First-principles data

At the GGA-PBEsol level, Mg$_3$ZnS$_3$Te in Pm shows an enthalpy of formation of -1.13 eV per atom.

According to r²SCAN+D3(BJ), C$_{16}$H$_{22}$O$_8$ in P$\bar{1}$ (P = 2 GPa) has a lowest zone-centre optic mode frequency (negative when imaginary) of 67.21 1/cm.

According to GGA-PBEsol, TiBi$_2$ScO$_6$ in R3 has an elastic stiffness c33 of 143.8 GPa, an elastic stiffness c44 of 62.68 GPa, a ν$_{VRH}$ of 0.352, an aggregate compressional wave velocity V$_P$ of 4.797 km s⁻¹, a transverse elastic wave velocity in the polycrystal of 2.294 km s⁻¹ and a Θ$_D$ (elastic) of 329.6 K.

According to r²SCAN, ScAl$_5$B$_2$N$_8$ in P3m1 has a calculated bandgap of 2.55 eV.